Computed values

According to HSE06, triclinic K$_{5}$Bi$_{5}$Te$_{4}$S$_{6}$ (space group P-1, #2) has a calculated minimum direct band gap of 1.81 eV and a calculated band-gap energy (incl. SOC) of 0.94 eV. At the r2SCAN level, the (13-1) surface plane of monoclinic Cs$_{5}$Rb$_{10}$Cu$_{15}$SbO$_{4}$(AsO$_{4}$)$_{9}$ (space group Cm, #8) (remark: perhaps lowered by a distortion) shows a surface formation energy of 0.48 J m-2.